{"compound": "Pb5S3Te2", "space_group": "C2/m", "method": "AM05", "energy of formation [eV/atom]": -0.4}
{"compound": "Ge2Pb5C", "space_group": "Pmm2", "method": "PBEsol", "energy of formation [eV/atom]": 0.4}
{"compound": "Zn2Sn2P3Sb", "space_group": "C2", "method": "PBEsol", "energy of formation [eV/atom]": -0.1}
{"compound": "BeMgSn2As4", "space_group": "I-42m", "method": "rVV10", "energy of formation [eV/atom]": -0.2}
{"compound": "SrCd2Ag3", "space_group": "P6/mmm", "method": "optB88-vdW", "remark": "doubtful: it includes the strain energy of another functional's geometry", "energy of formation [eV/atom]": -0.2}
{"compound": "BAl3N3Sb", "space_group": "P3m1", "method": "TM", "remark": "doubtful: it includes the strain energy of another functional's geometry", "energy of formation [eV/atom]": -0.6}
{"compound": "Ag2Au3Zn", "space_group": "P4/mmm", "method": "PET-OMat-S (machine-learned potential)", "energy of formation [eV/atom]": -0.1}
{"compound": "Zr2InSn", "space_group": "P4/mmm", "method": "PET-OMAD-S (machine-learned potential)", "energy of formation [eV/atom]": -0.4}
{"compound": "Hf2ZrMoSe8", "space_group": "C2/m", "method": "vdW-DF-C09", "remark": "not the ground state; doubtful: it includes the strain energy of another functional's geometry", "energy of formation [eV/atom]": -1.1}
{"compound": "NaCuCdS2", "space_group": "P3m1", "method": "r2SCAN+D3(BJ)", "remark": "doubtful: it includes the strain energy of another functional's geometry", "energy of formation [eV/atom]": -0.8}
{"compound": "SnSi4GeC4", "space_group": "Cm", "method": "PET-MAD-S 1.6 (machine-learned potential)", "energy of formation [eV/atom]": 0.2}
{"compound": "SrCaNCl", "space_group": "R-3m", "method": "HSE06", "energy of formation [eV/atom]": -1.5}
{"compound": "BaAuAs", "space_group": "P-6m2", "method": "r2SCAN-L", "energy of formation [eV/atom]": -1.0}
{"compound": "Ba2SrMgS4", "space_group": "P2/m", "method": "MACE-MPA-0 (machine-learned potential)", "energy of formation [eV/atom]": -1.8}
{"compound": "Ba2HgS2Br2", "space_group": "C2/m", "method": "HSE06", "energy of formation [eV/atom]": -1.8}
{"compound": "Hg5SeTe4", "space_group": "Imm2", "method": "LAK", "remark": "doubtful: it includes the strain energy of another functional's geometry", "energy of formation [eV/atom]": 0.0}
{"compound": "B4P2AsSb", "space_group": "Pmm2", "method": "PBEsol", "energy of formation [eV/atom]": 0.0}
{"compound": "GeSnTeSe", "space_group": "Cm", "method": "PBEsol", "energy of formation [eV/atom]": -0.2}
{"compound": "Sn3Cu2In", "space_group": "P-6m2", "method": "PBEsol", "energy of formation [eV/atom]": 0.1}
{"compound": "Mg2MnHf3Ir6", "space_group": "Immm", "method": "BEEF-vdW", "energy of formation [eV/atom]": -0.8}
{"compound": "RbNaZnSe2", "space_group": "I-4m2", "method": "TPSS", "remark": "doubtful: it includes the strain energy of another functional's geometry", "energy of formation [eV/atom]": -0.9}
{"compound": "CSi9", "space_group": "I-4", "method": "LDA", "remark": "doubtful: it includes the strain energy of another functional's geometry", "energy of formation [eV/atom]": 0.1}
{"compound": "YScCu2Si2", "space_group": "Imm2", "method": "LDA", "remark": "doubtful: it includes the strain energy of another functional's geometry", "energy of formation [eV/atom]": -0.7}
{"compound": "Cs3RbTe2", "space_group": "P-4m2", "method": "r2SCAN", "energy of formation [eV/atom]": -1.2}